{"formula": "B31 nickel monosilicide", "case": "+3.6% shear strain between [001] and [100]", "xc": "r²SCAN", "calculated band gap Eg [eV]": 0.00, "measured": "unstrained NiSi (Pnma): band gap = 0 eV (metallic, no gap)"}